DFT results

Crystal  Space group  Method  Remark  Electron band mass [m_e]
monoclinic Rb$_2$TeBrCl$_3$I$_2$  Cm  LAK  doubtful  0.58
Ba2Pb2HfZr3O12  P-4m2  MS1  -  0.37
monoclinic ZnHg$_2$In$_3$P$_3$S$_3$  Cm  DFT-r2SCAN  -  0.09
monoclinic MgY$_2$HfO$_6$  P2$_1$/c  HISS  -  1.18
monoclinic Cd$_2$Hg$_2$ZnS$_5$  Cm  PBEsol+D3  -  0.07
triclinic RbGaF$_3$  P$\bar{1}$  r2SCAN+D3(BJ)-ATM+SOC  doubtful  1.11
hexagonal NaGaSi  P6$_3$/mmc  DFT-r2SCAN  -  0.41
cubic LiNbRhIn  F$\bar{4}$3m  DFT-HSE06  doubtful  0.33